DFT results

2H-BaNiO3 was studied in HSE06, where its calculated band gap equals 3.26 eV.